Calculated properties

Experimentally, SrHfO3 (orthorhombic perovskite, Pnma) has a density of 7.6 g/cm³. According to r²SCAN, monoclinic strontium hafnium oxide (C2/m) has a mass density of 6.910 g/cm³, a ⟨dNN⟩ of 2.099 Å, a unit cell dimension b of 3.871 Å, a lattice parameter c of 6.762 Å, a lattice parameter β (conventional cell) of 96.54 ° and an average distance between Hf and its 6 nearest neighbours of 2.110 Å.